First-principles data

[PBEsol+D3] monoclinic BaSe2O5 (C2/c), nanosheet, number of layers: 2: IP = 6.22 eV
[HISS+SOC] CdHgAsBr (Pmma), sheet, 1 layer: IP = 6.24 eV
[sX-LDA] monoclinic Hf2SnS4Se2 (Cm), nanosheet, 1L (remark: doubtful): IP = 6.73 eV
[DFT-PBEsol] rhombohedral ordered Mg0.4Cd0.6Se0.6Te0.4 (R3m), (11-20) surface, 8.8 Å thick layer: IP = 5.65 eV